First-principles data

Within r2SCAN+rVV10, Cs2SeBr6 (Fm-3m) is found to have an average Bader volume of Cs of 36.4 Å3, an average Bader volume of Se of 15.8 Å3 and an average Bader volume of Br of 35.9 Å3.
Within r²SCAN, BaRhPdIn2 (P4/nmm) is found to have an average Bader volume of Ba of 26.3 Å3, an average Bader volume of Rh of 26.5 Å3, an average Bader volume of Pd of 23.8 Å3 and an average Bader volume of In of 22.2 Å3.